AsNb2P3Ta2 (Cm) / PBEsol (remark: doubtful) / density of states within about 0.2 eV of the Fermi level: 0.132 states/eV per atom
MoReTe4 (Cm), +0.75% shear strain between [010] and [100] / PBE+D3(BJ) / density of states within about 0.2 eV of the Fermi level: 0.445 states/eV per atom / energy relative to the unstrained cell: 0.092 meV/atom / shear stress: 0.163 GPa
AlO3Sc (C2/m) / SevenNet-0+D3(BJ) (machine-learned potential) (remark: without LO-TO splitting) / highest zone-center phonon frequency: 758 cm-1
Ti4Pt3NiGe4 (R3m), +1.5% biaxial strain in the (0001) plane / PET-OMat-S (machine-learned potential) / volume: 17.6 Å³/atom
CsCl-type AlIr / r²SCAN+rVV10 (remark: without LO-TO splitting) / highest zone-center phonon frequency: 300 cm-1
TiVN2 (Pmm2), +1% biaxial strain in the (010) plane / r2SCAN / lattice constant a: 2.689 Å / lattice constant b: 2.801 Å / lattice constant c: 4.926 Å / density: 5.675 g/cm³ / mean distance to the nearest neighbour: 2.095 Å / shortest distance from V to its first shell of neighbours: 2.078 Å
Co2HgTi (Fm-3m) / PET-OMat-S (machine-learned potential) / volume: 14.0 Å³/atom
Ru11Ta (R32) / PBEsol+SOC / density of states within about 0.4 eV of the Fermi level: 0.941 states/eV per atom